Computed values

[r2SCAN+rVV10 with HSE06 band edges] NbS2/1L GeS contact (remark: this method failed a lab check: a barrier's change between two contacts, against spectra): electron Schottky barrier = 2.18 eV, hole Schottky barrier = 0.223 eV
[r2SCAN+rVV10] hexagonal FeSn (0001) grown on TiO2 (101) [P42/mnm], fit 2 (remark: this method failed a lab check: work of separation): ideal work of separation = 1.48 J m-2